First-principles data

Compound	Symmetry	System	Method	Remark	Result
TlEr3Te2	Immm	-	Boltzmann equation in r2SCAN+rVV10	without scattering by electrons; metallic, and in good metals electrons carry most of the heat; the lattice part leaves out scattering by electrons, so may be too high	anisotropy factor κ_lat(max)/κ_lat(min) at room temperature from the BTE with the r2SCAN meta-GGA 2.04; 300 K lattice thermal conductivity (LTC) in the lowest-κ direction from r2SCAN Boltzmann transport calculations 7.97 W/m·K; average lattice thermal conductivity at room temperature from the Boltzmann transport equation with r2SCAN 10.92 W/m·K
Sc2InS	R-3m	-	r2SCAN+rVV10	-	B_0 84 GPa
NbMoGaC	P63mc	-	DFT-r2SCAN	-	G 100 GPa; Young's modulus 255 GPa
Th2PtAs2	P63/mmc	(10-13) surface plane	r2SCAN+rVV10	-	surface energy γ 1.44 J/m2
ZnInGaTe4	I-4	-	DFT-r2SCAN	-	computed band-gap energy 1.43 eV
HgInPSe	R3m	-	DFT-r2SCAN	-	phonon thermal conductivity κ_ph in the direction where it is highest, from the Boltzmann equation with r2SCAN at room temperature 2.48 W/m·K; r2SCAN gain in phonon thermal conductivity at room temperature with all elements monoisotopic 0.34 %
Zn3BeSe4	I-42m	-	DFT-HSE06	-	average volume per atom 21.5 Å3/atom
Ba2Ge2Te5	Pna21	-	DFT-r2SCAN	-	phonon thermal conductivity κ_ph in the direction where it is highest, from the Boltzmann equation with r2SCAN at room temperature 0.69 W/m·K